Calculated properties

formula & symmetry & system & functional & remark & result \\
\hline
hafnium monocarbide & Fm-3m & vacancy-mediated silver diffusion, on Hf's site, paired with a vacancy of Hf, rich limits set by the pure elements or spontaneous vacancies, ignoring other compounds & r²SCAN & this method missed its lab check; an upper bound; a lower path may be missing; diffusion in real samples may be far faster & Hf-rich activation energy for diffusion via equilibrium vacancies 11.60 eV; C-rich activation energy for diffusion via equilibrium vacancies 10.16 eV \\
silicon & Fd-3m & Au on Si's site at the 90° Shockley partial, Burgers vector 1/6⟨112⟩, line along ⟨110⟩, glide plane (111), core structure: glide set, with the single-period reconstruction, one defect per 15.4 Å of line & r²SCAN & this method missed its lab check & binding energy to the dislocation (positive = attractive) at a Fermi level 0.08 eV above the VBM 1.46 eV; binding energy to the dislocation (positive = attractive) at a Fermi level 0.59 eV above the VBM 1.60 eV \\
luzonite Ga3AlAs4 & P-43m & Li on Al's site, an ordered alloy, with the pure elements as reservoirs & HSE06 & not converged with the cell's size; not checked against measurements & E$_f$(q = -1, E$_F$ = E$_{VBM}$) 2.66 eV \\
the aqueous cleavage of the Si-P bond of Si(OH)3-PH2 (a cluster model of phosphorus-doped silicon) by HF & - & 3 further explicit waters, etchant at 1 mol/L, associative path & ωB97M-V/C-PCM//B3LYP-D4 & this method missed its lab check; the change with temperature is unreliable & common logarithm of the transition-state theory (TST) rate per bond per second in 1 molar etchant at 80 °C 0.8 \\
amorphous In-Ga-O with In:Ga = 3:1 & - & In atom (bonded to 6 O; 3.69 Å from the defect) at interstitial H (charge -1; as H on metal; nearest metals In at 1.8 Å, In at 1.9 Å, In at 2.9 Å, In at 3.2 Å and In at 3.3 Å) & r²SCAN & not checked against measurements; a learned potential made the glass; usually not the lowest form at this charge; without the cell's charged background, about 0.2 eV higher per unit of positive charge; with the core hole its sign may differ & initial-state In 1s core-level binding energy shift relative to the In average in the defect-free film -0.85 eV; initial-state In 1s core-level binding energy shift relative to the same atom in the defect-free structure -0.06 eV \\
(111)-stacked superlattice of perovskite-structured CaTiO$_3$ and CaHfO$_3$ & - & 3 and 1 cation planes in turn, stress-free, space group P21/c, pseudocubic axes a ≤ b ≤ c & LDA & not checked against measurements & unit cell parameter a 3.801 Å; unit cell parameter b 3.818 Å; c 3.818 Å; V per formula unit 55.38 Å³; average M–X–M angle between connected octahedra 150.7 degrees; maximum deviation of the cell angles from 90° 1.4 degrees \\
zinc-blende ZnS(110), with one H2S for each top Zn, a third of them split into SH and H & - & band of the scissor of SH2 bonded to Zn (3 modes per cell) at the reacting site before the step S-H* + SiMe3(NMe2) → S-SiMe3* + HNMe2, 1.2 nm² cell & PBEsol & not checked against measurements & IR intensity per cell with the field normal to the surface 4.6 km/mol \\
bixbyite indium sesquioxide & Ia-3 & point defect $\mathrm{Se_{O}}$, charge +1, spin 1/2, about C1 symmetry, nucleus: In with 5 O at 2.09 to 2.24 Å and 1 Se at 2.90 Å, 2.9 Å from the atom with the most spin & PBEsol on HSE06 geometries & this charge is never the stable one; the isotropic part lacks core polarization & Fermi contact hyperfine parameter a of ¹¹⁵In 109 MHz; anisotropic ¹¹⁵In hyperfine interaction constant b (A∥ = a + 2b) 11.7 MHz \\
missing oxygen atom in amorphous Sn-Zn oxide with an Sn-to-Zn atomic ratio of 1:1 & - & mean over sites & r²SCAN & a learned potential made the glass; not checked against measurements & minimum one-hop energy barrier for vacancy migration, charge +2 0.52 eV \\
gas-phase dissociative electron attachment e⁻ + La(OH)(OEt)2 → La(OEt)2⁻ + OH & - & - & B2GP-PLYP-D3(BJ)//ωB97X-D3(BJ) & not checked against measurements & thermochemical reaction threshold ΔE(0 K) 4.48 eV \\
C_2O≡Si• center near the SiO$_2$/3C-SiC(001) interface & - & 0.7 Å into the 3C-SiC from interface 1 & HSE06 & one site in one model; one charge is only metastable; this method failed its lab check & vertical level above valence band of 3C-SiC (charge -1 to 0) 2.13 eV; lattice relaxation energy following the vertical -1 → 0 transition 0.76 eV; ΔQ (0/-1) 2.1 amu^½ Å \\
amorphous Ga-Zn-O with Ga:Zn = 1:2 & - & Zn atom (bonded to 4 O at 1.89 to 2.20 Å), defect-free, quenched sample 5 & LAK on r2SCAN geometries & such values missed their lab check; a learned potential made the glass & ⁶⁷Zn quadrupole coupling C_Q (eQV_zz/h) 30.3 MHz \\
adsorbed Sb2 cluster on the basal plane of monolayer 1T-SnS$_2$ & - & unreacted with the surface & PBEsol & the same calculation in r2SCAN+rVV10 missed its lab check & ΔE(upright or heaped − flat-lying) 0.43 eV \\
amorphous Ga-Zn oxide (Ga:Zn = 1:1) & - & O atom (bonded to 2 Ga and 1 Zn; 2.34 Å from the defect) at an O vacancy (charge 0; the missing O was bonded to 1 Ga and 3 Zn; nearest metals Zn at 1.4 Å, Zn at 1.8 Å, Zn at 2.1 Å, Ga at 2.2 Å and Ga at 3.5 Å) & r²SCAN & such values missed their lab check; a learned potential made the glass & ¹⁷O quadrupolar coupling constant C_Q 4.73 MHz; EFG asymmetry parameter η 0.68 \\
amorphous multicomponent oxide with In, Ga and Zn cations in a mole ratio of 3:2:1 & - & O atom (bonded to 2 In, 1 Ga and 1 Zn; to 1 In, 1 Ga and 1 Zn without the defect; 2.61 Å from the defect) at interstitial H (charge +1; as a hydroxyl; nearest metals Zn at 2.4 Å, In at 2.5 Å, Zn at 2.5 Å, Ga at 2.6 Å and Zn at 2.7 Å) & HSE06 on r2SCAN geometries & such values missed their lab check; a learned potential made the glass & ¹⁷O quadrupolar coupling constant C_Q -4.42 MHz \\
hexagonal germanium oxide & - & point defect $\mathrm{Y_{Ge}}$, charge +2, spin 3/2, about C1 symmetry, nucleus: O with 2 Ge at 1.75 to 1.76 Å, 5.41 Å from the atom with the most spin & r2SCAN on HSE06 geometries & a lower, rearranged state exists; a state with opposed spins is lower; the ground state is unsure & oxygen-17 quadrupole coupling constant (QCC) -6.84 MHz; Voronoi atomic spin population ρ 0.034 electrons \\